Simulation summary

We ran r2SCAN ΔSCF on a metal with a share of the trapped electrons at an O vacancy holding one H (charge -1; with two electrons trapped on metals) in amorphous InGaZnO4 quenched at 270 K/ps (remark: not checked against measurements; a learned potential made the glass; most sites may ionize in a larger cell; most sites include a lasting rearrangement of the glass; most sites are probably less stable than at charge +1) and found that its 1σ spread of the Zn 2p core-level binding-energy shift over 11 sites where that atom is Zn is 0.43 eV. We ran LAK ΔSCF on r2SCAN geometries on the nearest metal to an H on metal at interstitial H (charge -1) in amorphous Ga-Zn-O with Ga:Zn = 1:1 (remark: not checked against measurements; a learned potential made the glass; some sites aren't minima in HSE06; some sites include a lasting rearrangement of the glass; most sites probably have a lower form) and found that its 1σ spread of the Zn 2p core-level binding-energy shift over 25 sites where that atom is Zn is 0.31 eV. When the metal atom (of those within 4 Å) whose 1s level changes most at interstitial H (charge +1) in amorphous multicomponent oxide with In, Ga and Zn cations in a mole ratio of 3:1:2 is calculated with HSE06 ΔSCF on r2SCAN geometries (remark: not checked against measurements; a learned potential made the glass; some sites include a lasting rearrangement of the glass), the 1σ spread of the Zn 2p core-level binding-energy shift over 11 sites where that atom is Zn is 0.35 eV. We ran HSE06 ΔSCF on r2SCAN geometries on the nearest metal to an H on metal at an O vacancy holding one H (charge +1) in amorphous In-Zn-O with In:Zn = 2:1 (remark: not checked against measurements; a learned potential made the glass; some sites include a lasting rearrangement of the glass) and found that its 1σ spread of the Zn 2p core-level binding-energy shift over 7 sites where that atom is Zn is 0.27 eV.